Calculated properties

When Hf on Y's site next to N on O's site in cubic Y2O3 (space group Ia-3) (charge -1, spin 1/2, on the Y site with 6 O at a mean 2.28 Å, about C1 symmetry, nucleus: O with 4 Y at 2.22 to 2.29 Å, 4.16 Å from the atom with the most spin) is calculated with HSE, the ¹⁷O A-tensor eigenvalue of smallest magnitude is -12.5 MHz, the ¹⁷O principal hyperfine coupling constant (middle by magnitude) is -13.0 MHz, the oxygen-17 hyperfine interaction tensor eigenvalue farthest from zero is -23.1 MHz and the A_iso^core(¹⁷O) is 2.11 MHz.

We ran r²SCAN on a Ga atom (bonded to 4 O; 3.62 Å from the defect) at an O vacancy (charge +2; the missing O was bonded to 4 Zn; nearest metals Zn at 1.9 Å, Zn at 2.1 Å, Zn at 2.4 Å, Zn at 3.0 Å and Zn at 3.3 Å) in amorphous ternary oxide containing gallium and zinc in a mole ratio of 1 to 2 (remark: such values missed their lab check; a learned potential made the glass) and found that its ⁷¹Ga quadrupolar coupling constant C_Q is 18.7 MHz and its quadrupole asymmetry parameter η is 0.57.

We ran GGA-PBEsol on hydrogen interstitial at an edge dislocation with Burgers vector b = 1/2⟨110⟩ in Ag (space group Fm-3m) (Burgers vector 1/2⟨110⟩, line along ⟨112⟩, glide plane (111), one defect per 9.9 Å of line) and found that its dNN(H) at the dislocation core is 1.98 angstrom, its q_Löwdin(H) at the dislocation core is -0.32 e, its distance from the dislocation core center to the most stable site is 5.3 angstrom and its percentage excess in Voronoi volume at its preferred site in the pristine core is 4.3 %.

We ran r²SCAN+rVV10 on the reaction O-W(NtBu)2(NMe2)* + NH3 → O-W(NtBu)2(NH2)* + HNMe2 (co-reactant's ligand exchange; following O-H* + W(NtBu)2(NMe2)2 → O-W(NtBu)2(NMe2)* + HNMe2; the grafted W is bonded to one O of the surface) on low-cristobalite SiO2(101) carrying 4.9 single (Q³) SiOH groups per 100 Å² (1.63 nm² cell) and found that its ZPE contribution to Ea (from the adsorbed state) is -0.02 eV, its ZPE correction to the TS energy (relative to separated reactants) is 0.08 eV, its ZPE contribution to the adsorption energy of the intact reactant is 0.10 eV and its ΔZPE (separated reactants → separated products) is 0.08 eV.

We ran ωB97M-V/SMD//B3LYP-D4 on the O-O-bond-conserving cleavage of the Si-N bond of Si(NH2)2F-N(SiH3)2 by anionic HO2⁻ in water (cluster model of silicon nitride) (3 further explicit waters, etchant at 1 mol/L, associative path) (remark: this method missed its lab check) and found that its electronic energy ΔE of the third reaction intermediate (adduct) measured from the separated reactants is -124.2 kJ/mol, its ΔEel(TS4, H transfer) vs. separated reactants is -90.3 kJ/mol, its electronic energy of the fourth intermediate (an adduct) with respect to the isolated reactants is -96.7 kJ/mol, its electronic energy of the fifth transition state relative to the separated reactants (Si-N breaks and H transfer) is -40.3 kJ/mol and its ΔE_elec of the product complex vs. separated reactants is -101.5 kJ/mol.

We ran rev-vdW-DF2 on Nb_4 cluster on 1L-MoSe2 (unreacted with the surface) (remark: the same calculation in r2SCAN+rVV10 missed its lab check) and found that its energy change on going from the flat-lying to the heaped or upright form is -0.50 eV.

When a surface As atom (bonded to 2 Ga and As; 1.0 Å above the adsorbate-free surface's top heavy atom) beside reacted N2O (split into N2 (with no bond to the surface) and O (on Ga)) on clean (110) surface of GaAs (coverage 0.74 per nm²) is calculated with r²SCAN ΔSCF on r²SCAN+rVV10 geometries (remark: its lab check passed, but had no case like this; other products may be lower), the arsenic 3d5/2 core-electron binding energy shift (ΔCEBE) from the same level in the substrate is -0.04 eV, the initial-state component of the As 3d5/2 binding energy shift with respect to the substrate line is 0.12 eV and the As 3d5/2 final-state shift vs. the substrate line is -0.16 eV.

We ran CCSD(T)//ωB97X-D3(BJ) on the reaction of Ga(C2H5)3 with CH3SH to form Ga(C2H5)2(CH3S) and C2H6 in the gas phase and found that its enthalpy change from reactants to products at 298 K is -115.4 kJ/mol.

When a Zn atom (with a share of the trapped electrons; neighbours O at 2.01, 2.08 and 2.25 Å; nearest metal Zn at 2.52 Å; 2.78 Å from the defect) at interstitial H (charge -1; as a hydroxyl; nearest metals Zn at 2.5 Å, Zn at 2.5 Å, Zn at 2.8 Å, Zn at 2.9 Å and Ga at 3.0 Å) in amorphous Ga-Zn oxide (Ga:Zn = 1:5) is calculated with LAK on r²SCAN geometries (remark: such values missed their lab check; a learned potential made the glass; metals trap two of the electrons, and in HSE06 such forms are almost never as stable as charge +1; includes a lasting rearrangement of the glass), the ⁶⁷Zn NMR quadrupolar coupling parameter C_Q is -22.3 MHz and the quadrupole asymmetry parameter η is 0.35.

We ran harmonic transition-state theory on optB88-vdW//rev-vdW-DF2 on the reaction CH3CH(CH3)OH* → CH3C(CH3)OH* + H* on Mo(110) precovered with 10.7 O per nm² (1.12 nm² cell) (remark: the same calculation in rev-vdW-DF2 missed its lab check on clean surfaces' barriers; the layer has a lower arrangement that the search missed; may be too fast, as any rise to the separated fragments isn't counted) and found that its log10(kf/s⁻¹) at 200 °C is -2.0, its log10(kf/s⁻¹) at 300 °C is 0.5 and its log10(kf/s⁻¹) at 400 °C is 2.2.

We ran RPBE + harmonic transition-state theory on rescaled r²SCAN geometries and vibrations on F interstitial migration in VN (space group P-6m2) (on the way F takes a site of N and pushes that atom out, in the fastest direction, nearly isotropic, under 1 bar of F2, as if the solution stayed dilute and no compound formed) (remark: not checked against measurements; a lower path may have been missed) and found that its log10 P (permeability in atoms/m/s, T = 100 °C) is -64.1, its log10 P (permeability in atoms/m/s, T = 400 °C) is -27.4 and its log10 P (permeability in atoms/m/s, T = 800 °C) is -10.4.

When Ge_Zr in a-ZrB2 (mean over sites) is calculated with r²SCAN (remark: not checked against measurements; a learned potential made the glass), the E_sub (vs. bulk Ge and bulk Zr) is 3.25 eV.

We ran r²SCAN+rVV10 on the ligand transfer F* + Al(NMe2)3 → NMe2* + AlF(NMe2)2, which hands NMe2 to a top Li atom (originally bonded to 5 F) on (100) facet of LiF (1.18 nm² cell) and found that its ZPVE correction to the adsorption energy before reaction is 0 eV.

We ran r²SCAN on an O atom (of a hydroxyl; neighbours Zn at 2.01 Å (which has 4 O), In at 2.17 Å (5 O); H at 0.968 Å; 0.97 Å from the defect) at interstitial H (charge +1; as a hydroxyl; nearest metals Zn at 2.4 Å, In at 2.7 Å, In at 2.8 Å, In at 3.0 Å and In at 3.5 Å) in amorphous ternary oxide containing indium and zinc in a mole ratio of 5 to 1 (remark: not checked against measurements; a learned potential made the glass; without the cell's charged background, about 0.2 eV higher per unit of positive charge; with the core hole its sign may differ) and found that its initial-state chemical shift of the O 1s binding energy from its mean in the defect-free film is 0.38 eV and its initial-state O 1s core-level binding energy shift relative to the same atom in the defect-free structure is 1.06 eV.

When a Ga dangling bond with three N back-bonds plus an added Br atom near the interface between SiO2 and the polar faces of GaN (0.7 Å into the GaN from interface 1, the Ga face, (0001), of GaN against SiO2) is calculated with r²SCAN (remark: one site in one model; the site was built around H, so may be tight; a lower structure may be missing; the passivant doesn't stay bonded at the defect; the defect moves or rebonds away from this site; not checked against measurements), the final-minus-initial energy of the passivation reaction, exchanging atoms with molecular Br2, at EF = Ev + Eg/2 of GaN is -0.92 eV and the passivation energy ΔE_pass with HBr as precursor and 1/2 H2 as by-product (negative = exothermic), EF at midgap of GaN is -0.39 eV.

When the band of the O-H stretch of hydrogen-bonded OH bonded to two Hf (2 modes per cell) at the reacting site before the step O-H* + ZrCl4 → O-ZrCl3* + HCl on hydroxyl-terminated monoclinic HfO2(-111) with 2.3 terminal and 2.3 bridged OH per nm² (1.3 nm² cell) is calculated with r²SCAN+rVV10, the mean bond distance of the stretching bonds is 0.997 angstrom, the Cartesian force constant of the bonded pair projected onto the bond axis is 34.0 eV/Å² and the H-bond length d(H···O) is 1.73 angstrom.